DFT results

Formula & Case & Method & Remark & Initial-state ΔBE(O 1s) vs. the O mean in the defect-free film [eV] & Change in the atom's initial-state O 1s binding energy on introducing the defect [eV] \\
\hline
a-InGaZnO$_4$ obtained at a quenching rate of 3 K ps⁻¹ & O atom (bonded to 1 In and 2 Ga; to 2 In and 2 Ga without the defect; 3.25 Å from the defect) at an O vacancy (charge +2; the missing O was bonded to 1 In, 1 Ga and 2 Zn; nearest metals Zn at 1.8 Å, Zn at 1.8 Å, Ga at 2.7 Å, In at 3.0 Å and Zn at 3.0 Å) & r2SCAN meta-GGA & not checked against measurements; a learned potential made the glass; includes a lasting rearrangement of the glass; without the cell's charged background, about 0.2 eV higher per unit of positive charge; with the core hole its sign may differ & 0.21 & -0.11 \\